Simulation summary

[rev-vdW-DF2] Al(N(CH3)2)3 adsorbed on Al/Ni-terminated NiAl(110) precovered with 3.0 CH2CHCH2 per nm², 1.64 nm² cell (remark: the layer rearranges into a higher form than its reference, and a lower one may exist): minimum bond length from adsorbed-species aluminum to surface nickel = 2.38 Å, shortest Al-Al bond length at the adsorbate/surface interface = 2.87 Å, minimum bond length from adsorbed-species nitrogen to surface aluminum = 2.05 Å, max. Al-N bond length (adsorbate) = 2.00 Å, max. C-N bond length (adsorbate) = 1.48 Å